We ran r2SCAN+rVV10 on La2YZrO [P4/mmm, #123] and found that its partial DOS of La 5d states at EF per eV and La atom is 0.64, its partial DOS of La 4f states at EF per eV and La atom is 0.083, its partial DOS of Y 4d states at EF per eV and Y atom is 0.43, its partial DOS of Zr 4d states at EF per eV and Zr atom is 0.95 and its partial DOS of O 2p states at EF per eV and O atom is 0.011.
We ran DFT-r2SCAN on BaGa4Al3 [P4/mmm] and found that its partial DOS of Ba 5d states at EF per eV and Ba atom is 0.18, its partial DOS of Ga 4s states at EF per eV and Ga atom is 0.065, its partial DOS of Ga 4p states at EF per eV and Ga atom is 0.21 and its partial DOS of Al 3p states at EF per eV and Al atom is 0.18.
When La2Fe5C4 [Fmmm] is calculated with DFT-r2SCAN, the partial DOS of La 5d states at EF per eV and La atom is 0.46, the partial DOS of La 4f states at EF per eV and La atom is 0.11, the partial DOS of Fe 3d states at EF per eV and Fe atom is 0.83 and the partial DOS of C 2p states at EF per eV and C atom is 0.13.
We ran DFT-r2SCAN on La2CuCdAs2O2 [P-4m2, #115] and found that its partial DOS of La 5d states at EF per eV and La atom is 0.055, its partial DOS of La 4f states at EF per eV and La atom is 0.022, its partial DOS of Cu 3d states at EF per eV and Cu atom is 0.28, its partial DOS of Cd 4d states at EF per eV and Cd atom is 0.025, its partial DOS of As 4s states at EF per eV and As atom is 0.007 and its partial DOS of As 4p states at EF per eV and As atom is 0.58.
When MnPt6Ge [P4/mmm] is calculated with DFT-r2SCAN, the partial DOS of Mn 3d states at EF per eV and Mn atom is 0.13, the partial DOS of Pt 5d states at EF per eV and Pt atom is 0.78, the partial DOS of Ge 4s states at EF per eV and Ge atom is 0.042 and the partial DOS of Ge 4p states at EF per eV and Ge atom is 0.12.
When La4IrZn [F-43m, #216] is calculated with DFT-r2SCAN, the partial DOS of La 5d states at EF per eV and La atom is 0.76, the partial DOS of La 4f states at EF per eV and La atom is 0.075, the partial DOS of Ir 5d states at EF per eV and Ir atom is 0.19 and the partial DOS of Zn 3d states at EF per eV and Zn atom is 0.006.
We ran DFT-r2SCAN on BaLa2Ag2In2 [R-3m] and found that its partial DOS of Ba 5d states at EF per eV and Ba atom is 0.40, its partial DOS of La 5d states at EF per eV and La atom is 0.88, its partial DOS of La 4f states at EF per eV and La atom is 0.11, its partial DOS of Ag 4d states at EF per eV and Ag atom is 0.050, its partial DOS of In 5s states at EF per eV and In atom is 0.022 and its partial DOS of In 5p states at EF per eV and In atom is 0.89.
When Ni4Rh4Ga [I4/mmm] is calculated with DFT-r2SCAN, the partial DOS of Ni 3d states at EF per eV and Ni atom is 1.32, the partial DOS of Rh 4d states at EF per eV and Rh atom is 1.29, the partial DOS of Ga 4s states at EF per eV and Ga atom is 0.082 and the partial DOS of Ga 4p states at EF per eV and Ga atom is 0.17.
We ran DFT-r2SCAN on La2Ni2Zn15 [R-3m, #166] and found that its partial DOS of La 5d states at EF per eV and La atom is 1.11, its partial DOS of La 4f states at EF per eV and La atom is 0.094, its partial DOS of Ni 3d states at EF per eV and Ni atom is 0.74 and its partial DOS of Zn 3d states at EF per eV and Zn atom is 0.009.
We ran DFT-r2SCAN on AlB2-type CrB2 [P6/mmm, #191] and found that its partial DOS of Cr 3d states at EF per eV and Cr atom is 0.89 and its partial DOS of B 2p states at EF per eV and B atom is 0.094.
We ran DFT-r2SCAN on PdAu3In2 [C2/m, #12] and found that its partial DOS of Pd 4d states at EF per eV and Pd atom is 0.16, its partial DOS of Au 5d states at EF per eV and Au atom is 0.076, its partial DOS of In 5s states at EF per eV and In atom is 0.11 and its partial DOS of In 5p states at EF per eV and In atom is 0.30.
When Pd4InBi [C2/m] is calculated with DFT-r2SCAN, the partial DOS of Pd 4d states at EF per eV and Pd atom is 0.27, the partial DOS of In 5s states at EF per eV and In atom is 0.16, the partial DOS of In 5p states at EF per eV and In atom is 0.31, the partial DOS of Bi 6s states at EF per eV and Bi atom is 0.081 and the partial DOS of Bi 6p states at EF per eV and Bi atom is 0.47.
We ran r2SCAN+rVV10 on Sr2Pd3PtBi4 [P-4m2, #115] and found that its partial DOS of Sr 4d states at EF per eV and Sr atom is 0.38, its partial DOS of Pd 4d states at EF per eV and Pd atom is 0.27, its partial DOS of Pt 5d states at EF per eV and Pt atom is 0.38, its partial DOS of Bi 6s states at EF per eV and Bi atom is 0.048 and its partial DOS of Bi 6p states at EF per eV and Bi atom is 0.50.
We ran DFT-r2SCAN on Sc4NiIn12 [Im-3m, #229] and found that its partial DOS of Sc 3d states at EF per eV and Sc atom is 0.64, its partial DOS of Ni 3d states at EF per eV and Ni atom is 0.28, its partial DOS of In 5s states at EF per eV and In atom is 0.060 and its partial DOS of In 5p states at EF per eV and In atom is 0.14.
We ran DFT-r2SCAN on Sr2Zn3In [Cm, #8] and found that its partial DOS of Sr 4d states at EF per eV and Sr atom is 0.63, its partial DOS of Zn 3d states at EF per eV and Zn atom is 0.005, its partial DOS of In 5s states at EF per eV and In atom is 0.027 and its partial DOS of In 5p states at EF per eV and In atom is 0.47.
We ran DFT-r2SCAN on ScTi3Ga3 [P63/m, #176] and found that its partial DOS of Sc 3d states at EF per eV and Sc atom is 0.51, its partial DOS of Ti 3d states at EF per eV and Ti atom is 0.76, its partial DOS of Ga 4s states at EF per eV and Ga atom is 0.010 and its partial DOS of Ga 4p states at EF per eV and Ga atom is 0.13.